Within rev-vdW-DF2, H2 adsorbed on Rh(111) precovered with 3.0 CH2CHCH2 per nm² (1.01 nm² cell) (remark: an adsorbed state may be short-lived; it may split as it lands) is found to have a nearest-neighbour H_ads–Rh_surf distance of 1.67 Å and a hydrogen–hydrogen bond length in the adsorbate of 0.94 Å.